Np2O2Br5 (C2/m); r2SCAN+U; average Bader volume of Np: 17.8 Å³; average Bader volume of O: 16.4 Å³; average Bader volume of Br: 36.7 Å³
NaCu₂TeCl₈ (P-1, triclinic); r2SCAN+U+rVV10; average Bader volume of Na: 9.3 Å³; average Bader volume of Cu: 13.8 Å³; average Bader volume of Te: 17.2 Å³; average Bader volume of Cl: 29.7 Å³